Simulation summary

| Formula | Symmetry | Functional | Shear modulus [GPa] | Young's modulus [GPa] |
|---|---|---|---|---|
| orthorhombic CrSbSe$_{3}$ (chromium antimony triselenide) | Pnma | r²SCAN+rVV10 | 25 | 63 |
| trigonal As$_{2}$Sb$_{4}$Te$_{3}$ | P$\bar{3}$m1 | r²SCAN+D4 | 25 | 62 |
| cubic At$_{2}$Ra | Fm$\bar{3}$m | r2SCAN | 6 | 16 |
| monoclinic Co$_{2}$MnO$_{6}$Zn$_{3}$ | Pm | r²SCAN+U | 36 | 100 |
| K2MoCrAs2 | P-6 | r2SCAN | 10 | 26 |
| orthorhombic MnB$_{4}$ (manganese tetraboride) | Pnnm | r2SCAN | 264 | 602 |
| rhombohedral O$_{12}$V$_{6}$W | R$\bar{3}$ | r2SCAN | 84 | 222 |
| cubic B$_{6}$Co$_{20}$Ni$_{3}$ | Fm$\bar{3}$m | r2SCAN | 87 | 232 |
| CsCr3O8 | P-3 | r²SCAN+U | 21 | 47 |
| rhombohedral YBO$_{3}$ (yttrium orthoborate) | R$\bar{3}$c | r²SCAN+rVV10 | 59 | 157 |
| hexagonal GeNTi$_{2}$ | P6$_{3}$/mmc | r2SCAN | 95 | 242 |
| triclinic N$_{9}$ScTi$_{9}$ | P$\bar{1}$ | r2SCAN | 171 | 421 |